First-principles data

[DFT (r2SCAN)] Ag4BiSb in F-43m, Ge substituting for Bi, 1 in 4: substitution energy = 0.38 eV
[PET-OMat-S+D3(BJ) (machine-learned potential)] MgTaIrZn in F-43m, substitutional Cu impurity at the Ir site (Cu_Ir), 1/8 substitution: substitution energy = 2.06 eV